{"compound": "SrGe₂O₅", "space_group": "P-1, triclinic", "method": "r²SCAN", "density ρ [g/cm3]": 5.42, "formation energy with respect to competing phases [meV per atom]": 10, "cohesive energy (E_coh) [eV atom⁻¹]": 5.22}
{"compound": "InNbO3", "space_group": "R3m", "method": "DD-RSH-CAM with spin-orbit coupling", "calculated DD-RSH-CAM minimum direct gap minus fundamental gap [eV]": 0.25}
{"compound": "AuAsTe", "space_group": "C2/c, monoclinic", "system": "temperature: 600, carriers: holes, doping: 19", "method": "strained cells' stresses (r2SCAN+rVV10)", "longitudinal modulus used as AMSET input [GPa]": 67}
{"compound": "AlAs", "space_group": "Pbam, orthorhombic", "method": "r²SCAN", "formation energy per atom [eV atom⁻¹]": -0.58, "measured": "AlAs (F-43m): formation enthalpy -27.8 kcal/mol (298 K)"}